First-principles data

formula, symmetry, functional, result
InScZnS₄, Imma, r²SCAN, mean Bader basin volume (Zn) 13.9 Å³; mean Bader basin volume (Sc) 10.0 Å³; mean Bader basin volume (In) 14.7 Å³; mean Bader basin volume (S) 27.3 Å³
AuLaCaSi₃, Fmmm, r²SCAN, mean Bader basin volume (Ca) 14.3 Å³; mean Bader basin volume (La) 22.4 Å³; mean Bader basin volume (Au) 28.2 Å³; mean Bader basin volume (Si) 22.4 Å³
Bi₂Hf₄SbP, P3̄m1, r²SCAN, mean Bader basin volume (Hf) 15.7 Å³; mean Bader basin volume (Bi) 33.4 Å³; mean Bader basin volume (Sb) 31.3 Å³; mean Bader basin volume (P) 24.2 Å³
Ir₃Nd₂Ge₅, Ibam, r²SCAN, mean Bader basin volume (Nd) 18.8 Å³; mean Bader basin volume (Ir) 22.1 Å³; mean Bader basin volume (Ge) 16.2 Å³
Cu₂Pd₃Co, P4/mmm, r²SCAN, mean Bader basin volume (Co) 10.8 Å³; mean Bader basin volume (Pd) 15.5 Å³; mean Bader basin volume (Cu) 11.1 Å³
PdRb₂BrCl₃, Amm2, r2SCAN+rVV10, mean Bader basin volume (Rb) 27.0 Å³; mean Bader basin volume (Pd) 22.7 Å³; mean Bader basin volume (Br) 37.5 Å³; mean Bader basin volume (Cl) 31.5 Å³
Sc3Rh2Ge4, C2/m, r²SCAN, mean Bader basin volume (Sc) 11.5 Å³; mean Bader basin volume (Rh) 19.9 Å³; mean Bader basin volume (Ge) 20.8 Å³
Bi2Se2S, Pnma, r2SCAN+rVV10, mean Bader basin volume (Bi) 23.9 Å³; mean Bader basin volume (Se) 30.1 Å³; mean Bader basin volume (S) 27.3 Å³
Pu₂H₄Se, R3̄m, r²SCAN, mean Bader basin volume (Pu) 19.3 Å³; mean Bader basin volume (H) 7.3 Å³; mean Bader basin volume (Se) 26.5 Å³
K2AgIrBr6, R-3, r2SCAN+rVV10, mean Bader basin volume (K) 21.9 Å³; mean Bader basin volume (Ag) 19.4 Å³; mean Bader basin volume (Ir) 16.7 Å³; mean Bader basin volume (Br) 33.3 Å³
Mo₂RuS₄, P1̄, r²SCAN, mean Bader basin volume (Ru) 13.5 Å³; mean Bader basin volume (Mo) 12.6 Å³; mean Bader basin volume (S) 24.5 Å³
Ca3CuAu3, C2/m, r²SCAN, mean Bader basin volume (Ca) 14.6 Å³; mean Bader basin volume (Cu) 18.3 Å³; mean Bader basin volume (Au) 33.6 Å³
Pd₃NiAs₈, R3̄, r²SCAN, mean Bader basin volume (Ni) 12.0 Å³; mean Bader basin volume (Pd) 16.8 Å³; mean Bader basin volume (As) 18.7 Å³
MgCrV3S8, R3m, r²SCAN, mean Bader basin volume (Mg) 6.1 Å³; mean Bader basin volume (Cr) 9.8 Å³; mean Bader basin volume (V) 9.2 Å³; mean Bader basin volume (S) 25.0 Å³
In₂Sc₅Y, Pbam, r²SCAN, mean Bader basin volume (Y) 20.6 Å³; mean Bader basin volume (Sc) 17.6 Å³; mean Bader basin volume (In) 41.1 Å³
Zn₄MoTa, F4̄3m, r²SCAN, mean Bader basin volume (Ta) 16.1 Å³; mean Bader basin volume (Mo) 17.6 Å³; mean Bader basin volume (Zn) 12.7 Å³